Calculated properties

monoclinic Se$_4$SnTi (P2/m), nanosheet, number of layers: 1 by DFT (LDA) → work function 5.96 eV
monoclinic Mg$_2$PdPt(010) slab (C2/m), 4.5 Å thick by DFT (r2SCAN) → work function 3.89 eV
S$_2$SeSnTeZr, nanosheet by DFT (PBE) (remark: doubtful) → work function 5.76 eV
ZnAl3C3 (R3m), (11-20) surface, 8.4 Å film by DFT (PBEsol) → work function 4.90 eV
hexagonal LiNa$_2$O$_4$Sb(11$\bar{2}$0) slab (P$\bar{6}$m2), 5.4 Å thick by PBE+D3(BJ) → work function 4.18 eV
Cl$_6$Cs$_2$W, thin (110)-oriented layer, ~7 Å thick, outermost Cl replaced by Br by DFT (r2SCAN) → work function 4.34 eV
ScSi$_4$V, thin (110)-oriented layer, approximately 8 Å thick, indexed in the unit cell of the ordered structure by DFT (LDA) → work function 4.10 eV
fcc Ni(001) slab, 19.3 Å thick by DFT (PBE) → work function 4.91 eV [expt.: work function = 5.22 eV ((001) face)]
zinc-blende GaBi (F-43m), (110) surface, 6.8 Å film by DFT (PBE) → work function 4.21 eV
Ru2Si (Pnma), (001) surface, 14.8 Å film by DFT (PBEsol) → work function 4.71 eV
rhombohedral CGePb$_2$(11$\bar{2}$0) slab (R3m), 6.1 Å thick by DFT (PBE) (remark: doubtful: the cells may differ in a second way, such as a distortion that only some of them made, so their differences needn't come from the stated change) → work function 3.27 eV
AuPdSn$_8$, thin (010)-oriented layer, approximately 12 Å thick, indexed in the unit cell of the ordered structure by DFT (PBEsol) → work function 4.09 eV
ordered Zr$_{0.5}$Ti$_{0.5}$Se$_2$, nanosheet, in-plane strain ε$_{xx}$ = ε$_{yy}$ = +0.5% by DFT (PBEsol) → work function 5.37 eV
monoclinic Al$_4$TaTi(100) slab (P2/m), 6.0 Å thick by DFT (PBE) → work function 4.18 eV
Cu4Al (R-3m), (0001) surface, 10.4 Å film by revPBE → work function 4.18 eV
Ge$_2$Ta, thin (0001)-oriented layer, ~9 Å thick, outermost Ge replaced by Al by DFT (PBE) → work function 4.16 eV
orthorhombic ordered NbAs$_{0.5}$P$_{0.5}$(100) slab (Pmm2), 15.2 Å thick by DFT (PBE) → work function 4.57 eV
TiCrC2 (R-3m), (11-20) surface, 7.3 Å film by DFT (r2SCAN) (remark: doubtful) → work function 4.39 eV
WTaO4 (P-421m), (100) surface, 5.0 Å film by DFT (PBE) → work function 4.99 eV
WTiO4 (I-4m2), (100) surface, 3.9 Å film by PBEsol+U → work function 4.02 eV
orthorhombic ordered W$_{0.5}$Mo$_{0.5}$(001) slab (Imma), 17.8 Å thick by DFT (LDA) → work function 4.95 eV
TiHfCN (P4/mmm), (110) surface, 6.7 Å film by WC → work function 3.16 eV
trigonal HfN$_3$Zr$_2$(10$\bar{1}$0) slab (P$\bar{3}$m1), 8.3 Å thick by vdW-DF-cx → work function 3.40 eV
rhombohedral ordered SnS$_{0.5}$Se$_{0.5}$(11$\bar{2}$0) slab (R$\bar{3}$m), 6.2 Å thick by optB86b-vdW → work function 4.25 eV